DFT results

With PET-OMAD-S (machine-learned potential), we obtain for In2PAs in P-4m2 (at 0.5 GPa) a lowest optical-branch frequency at the BZ center (negative for an imaginary mode) of 56.86 cm-1. With SevenNet-0 (machine-learned potential), we obtain for Mg4SnSiO8 in C2/m a lowest optical-branch frequency at the BZ center (negative for an imaginary mode) of 141.9 cm-1. With PET-OMat-S (machine-learned potential), we obtain for ScIn₃C₃ in No. 194 a lowest optical-branch frequency at the BZ center (negative for an imaginary mode) of 44.23 cm-1. With GGA-PBEsol, we obtain for AlB2-type VB2 in P6/mmm a lowest optical-branch frequency at the BZ center (negative for an imaginary mode) of 487.4 cm-1. Calculations on SnSi3O8 in P3m1 with rigid-ion Morse (force field) yield a lowest optical-branch frequency at the BZ center (negative for an imaginary mode) of -170.4 cm-1. Calculations on CsCNO in No. 62 with MACE-MPA-0 (machine-learned potential) yield a lowest optical-branch frequency at the BZ center (negative for an imaginary mode) of 28.93 cm-1. With PET-OMat-S (machine-learned potential), we obtain for K₃BaSe₂I in No. 123 a lowest optical-branch frequency at the BZ center (negative for an imaginary mode) of -28.81 cm-1. Calculations on Ba₂Ti₂Se₃Te₃ in No. 187 with MACE-MPA-0 (machine-learned potential) yield a lowest optical-branch frequency at the BZ center (negative for an imaginary mode) of -35.17 cm-1. Calculations on ScNbO4 in P-4m2 with GGA-PBEsol yield a lowest optical-branch frequency at the BZ center (negative for an imaginary mode) of -141.9 cm-1. Calculations on ordered GaTe₀.₅Se₀.₅ in No. 187 (pressure: 2 GPa) with MACE-MPA-0+D3(BJ) (machine-learned potential) yield a lowest optical-branch frequency at the BZ center (negative for an imaginary mode) of 24.86 cm-1. Calculations on Ag₁₂Sn₃Sb in No. 25 with PET-OMat-S (machine-learned potential) yield a lowest optical-branch frequency at the BZ center (negative for an imaginary mode) of 23.60 cm-1. With GFN1-xTB (tight binding), we obtain for hexagonal diamond Si in P63/mmc a lowest optical-branch frequency at the BZ center (negative for an imaginary mode) of 90.01 cm-1. With PET-OMAD-S (machine-learned potential), we obtain for NaYAsBr in No. 160 (pressure: 2 GPa) a lowest optical-branch frequency at the BZ center (negative for an imaginary mode) of 87.52 cm-1. Calculations on LaLuAl₂O₆ in No. 44 with SevenNet-0 (machine-learned potential) yield a lowest optical-branch frequency at the BZ center (negative for an imaginary mode) of -79.25 cm-1. With PET-MAD-S 1.6 (machine-learned potential), we obtain for MgHfZr₂ in No. 25 a lowest optical-branch frequency at the BZ center (negative for an imaginary mode) of 54.73 cm-1. With PET-OMat-S (machine-learned potential), we obtain for Ga₅AlP₃Sb₃ in No. 146 a lowest optical-branch frequency at the BZ center (negative for an imaginary mode) of 50.40 cm-1. With PET-OMat-S (machine-learned potential), we obtain for CsYGa₄H₄ in No. 10 a lowest optical-branch frequency at the BZ center (negative for an imaginary mode) of -74.45 cm-1. With GGA-PBE, we obtain for a 2D form of cadmium chloride (CdCl₂) (+1.6% in-plane biaxial strain) a lowest optical-branch frequency at the BZ center (negative for an imaginary mode) of 117.4 cm-1. With r²SCAN, we obtain for NbZr₃O₈ in No. 139 a lowest optical-branch frequency at the BZ center (negative for an imaginary mode) of -206.3 cm-1. With PET-OMat-S (machine-learned potential), we obtain for Co₄InAlB₄ in No. 65 a lowest optical-branch frequency at the BZ center (negative for an imaginary mode) of 103.2 cm-1. With Stillinger-Weber (force field), we obtain for Cd₂Zn₂TeSe₃ in No. 42 a lowest optical-branch frequency at the BZ center (negative for an imaginary mode) of 99.09 cm-1. With RPBE, we obtain for BVC₂ in No. 186 a lowest optical-branch frequency at the BZ center (negative for an imaginary mode) of -36.87 cm-1. Calculations on ordered CoGa₀.₅Al₀.₅ in No. 123 with GGA-PBEsol yield a lowest optical-branch frequency at the BZ center (negative for an imaginary mode) of 195.2 cm-1. With MACE-MPA-0 (machine-learned potential), we obtain for CuGaOS in No. 156 a lowest optical-branch frequency at the BZ center (negative for an imaginary mode) of 55.33 cm-1. With rev-vdW-DF2, we obtain for SnZrS₂Se₂ in No. 10 a lowest optical-branch frequency at the BZ center (negative for an imaginary mode) of 34.25 cm-1. With GFN1-xTB (tight binding), we obtain for ordered AgCl₀.₅I₀.₅ in No. 166 a lowest optical-branch frequency at the BZ center (negative for an imaginary mode) of 60.80 cm-1. Calculations on rhombohedral antimony (+1.5% strain along [112̄0], no Poisson relaxation) with GGA-PBE yield a lowest optical-branch frequency at the BZ center (negative for an imaginary mode) of 97.97 cm-1. Calculations on SrNb₃S₆ in No. 160 with MACE-MPA-0 (machine-learned potential) yield a lowest optical-branch frequency at the BZ center (negative for an imaginary mode) of 40.54 cm-1. With r²SCAN, we obtain for ordered Cd₀.₅Zn₀.₅S in No. 156 (under biaxial strain of -4.5% in the (0001) plane, other dimensions fixed) a lowest optical-branch frequency at the BZ center (negative for an imaginary mode) of 16.90 cm-1, a mean electronic dielectric constant ε∞ of 5.569 and a directionally averaged long-wavelength refractive index of 2.360. Calculations on Li₂CdSrH₆ in No. 123 with PET-OMat-S (machine-learned potential) yield a lowest optical-branch frequency at the BZ center (negative for an imaginary mode) of -173.5 cm-1. With MACE-MPA-0 (machine-learned potential), we obtain for Nd₂TiAlO₆ in No. 123 (remark: not the ground state) a lowest optical-branch frequency at the BZ center (negative for an imaginary mode) of 11.32 cm-1. With MACE-MPA-0 (machine-learned potential), we obtain for B1 indium nitride ((001) plane strained biaxially by -0.75%) a lowest optical-branch frequency at the BZ center (negative for an imaginary mode) of 178.0 cm-1.